We ran PBE on the (100) surface of Ga4AlAs4Sb (space group Imm2) (8.3 Å film) and found that its conduction band minimum below the vacuum level is 4.0 eV.

When a (100)-oriented AlB2N2P surface (space group No. 44) (8.0 Å thick film) is calculated with r2SCAN, the conduction band minimum below the vacuum level is 4.2 eV.

When a sheet of Mo3S4Se2 is calculated with HSE06@PBE (remark: doubtful), the conduction band minimum below the vacuum level is 3.6 eV.

When a (100)-oriented cotunnite-type BaH2 surface (13.3 Å thick film) is calculated with SCAN, the conduction band minimum below the vacuum level is 1.7 eV.

When a free-standing 2D crystal of ordered Zr0.75Ti0.25S2 is calculated with r2SCAN, the conduction band minimum below the vacuum level is 5.5 eV.

When the (010) surface of Al2PAs (space group Cm) (6.0 Å film) is calculated with HSE06+D4, the conduction band minimum below the vacuum level is 4.9 eV.

We ran HSE06@PBE on a sheet of BiSbTe3 (space group P21/m) (1 layer) and found that its conduction band minimum below the vacuum level is 4.0 eV.

When a slab model of the (10-10) surface of MgTe (thickness ≈ 12 Å) is calculated with PBE+D3+SOC, the conduction band minimum below the vacuum level is 3.2 eV.

We ran r2SCAN on the (001) surface of CaMoO4 (space group I41/a) (8.3 Å film) and found that its conduction band minimum below the vacuum level is 4.0 eV.

We ran PBE+D3(BJ) on a sheet of rhombohedral SbI3 (space group R-3) (3 layers) and found that its conduction band minimum below the vacuum level is 3.9 eV.

When a (0001)-oriented ilmenite-type O3TiZn surface (space group No. 148) (9.2 Å thick film) is calculated with PBEsol, the conduction band minimum below the vacuum level is 3.4 eV.

We ran BLYP on a (010)-oriented β-NOTa surface (space group No. 14) (10.1 Å thick film) and found that its conduction band minimum below the vacuum level is 2.1 eV.